First-principles data

Within r2SCAN with half a core hole, an O atom (neighbours Ga at 1.84 Å (which has 5 O), Zn at 2.05 Å (6 O), In at 2.09 Å (5 O)) in amorphous form of InGaZnO₄ (defect-free, quenched sample 2, 1 eV broadening, energy scale calibrated to ZnO's measured peak) (remark: not checked against measurements; a learned potential made the glass) is found to have a maximum cross-section σ_max of the 1st of 3 O K-edge absorption peaks of 1.18 Mb, an oxygen K-edge photoabsorption cross section at peak 2 of 3 of 0.77 Mb and a maximum cross-section of the 3rd of 3 peaks in the O K-edge absorption spectrum of 0.59 Mb.